Within PBE0, CsRb2F6 (No. 164) is found to have a volume per atom of 25.8 Å³/atom.

Within PBE, ordered EuBr0.5Cl1.5 (No. 31) is found to have a maximum local magnetic moment of 6.87 Bohr magnetons, a magnetic polarization J of 1.01 T and an energy change from FM to the most stable non-FM ordering of 1 meV per magnetic atom.